According to VASP (PBEsol with hybrid band edges), sodium-doped ZnSe containing 42 mol% ZnS, with a dopant concentration of 10^19.4 cm⁻³, after growth in 10^0 bar of hydrogen at 300 °C and anion share 0.31 (remark: hydrogen from H2 or its compound with the anion, whichever gives it the lower chemical potential) has a log10 of the number of compensating elementary charges per cm³ of 16.85 and a dopant supersaturation of 0.575 eV.

According to r2SCAN, the (11$\bar{2}$) surface plane of Nd$_{2}$ZnTiO$_{6}$ (space group P2$_{1}$/c) has a specific surface energy of 1.2 J/m2.

According to r²SCAN+rVV10, the (001) surface plane of Y$_{2}$H$_{3}$Se (space group P4/nmm) has a WF of 4.2 eV.

According to r²SCAN+rVV10, ZrSn2S6 (space group P-31m) has a total magnetic moment per atom of 0.0 μB per atom.

According to PBEsol, CdZnSiO$_{4}$ (space group I2$_{1}$2$_{1}$2$_{1}$) has a total magnetic moment per atom of 0.0 μB per atom.

At the HSE (33% exchange) defect energies with mass action level, ZnTe doped to 10^19.87 atoms/cm³ with phosphorus and to 10^19.5 atoms/cm³ with sulfur (grown at 1000 °C, anion share 0.3) shows a log₁₀ of the free-hole density n$_{h}$ in cm⁻³ of 19.83, a log10 of the number of compensating elementary charges per cm³ of 18.56, a log10 of the solid solubility limit in atoms/cm³ of 19.56 and a dopant supersaturation of 0.157 eV.

At the r²SCAN+U level, K$_{4}$FeCrO$_{8}$ (space group P2$_{1}$/m) shows a crystallographic density D$_{x}$ of 2.84 g/cm^3 and an energy relative to competing phases of 36 meV per atom.

According to r2SCAN, ScNi$_{3}$H (space group Pm$\bar{3}$m) has a calculated VBM–CBM gap of 0.0 eV.

According to our DFT code (r²SCAN), a crystal of CuAlO$_{2}$ grown at anion share 0.8, copper share 1 and a temperature of 1100 °C, with magnesium doping of 10^17.5 per cm³ has a log₁₀ of the free-hole density n$_{h}$ in cm⁻³ of 19.28, a log10 of the number of compensating elementary charges per cm³ of 14.17 and a dopant supersaturation of -1.46 eV.

According to the study of doping limits (r²SCAN, against HSE06's band edges), wurtzite magnesium telluride has an E$_{pin}$(p-type) − E$_{VBM}$ of 0.14 eV and an n-type doping limit below the conduction band minimum of -0.05 eV.

According to our DFT code (PBEsol), HfO2: the (−111) surface of monoclinic HfO2 with 1 Cl, 1 O and 3 H added, structure 36a456 has an E$_{rel}$ (start = 0) of -5.11 eV.

According to r2SCAN, the (10$\bar{1}$7) surface plane of sodium lutetium sulfide (NaLuS$_{2}$) (space group R$\bar{3}$m) has a specific surface energy of 0.6 J/m2.

At the PBE level, the F–Si(CH$_{2}$)–O–Si(O)–CH$_{3}$ dimer under +2% strain shows an E$_{strain}$ + E$_{steric}$ of 1.52 eV per dimer and an ionization energy of 4.81 eV.

At the HSE06 level, Cd$_{4}$Te$_{3}$S (space group Pmm2) shows a calculated VBM–CBM gap of 1.4 eV.

According to our DFT code (r²SCAN), MoS$_{2}$–WS$_{2}$ alloy (5% WS$_{2}$) doped with Ta to 10^20.6 cm⁻³, grown at 800 °C, anion share 1 and a hydrogen partial pressure of 10^−4 bar, with a post-growth anneal at 675 °C (remark: hydrogen from H2 or its compound with the anion, whichever gives it the lower chemical potential; an upper limit) has a log10 of the number of compensating elementary charges per cm³ of 12.

At the r2SCAN level, BiMg$_{2}$VO$_{6}$ (space group Cmcm) shows a heat of formation of -2.5 eV/atom.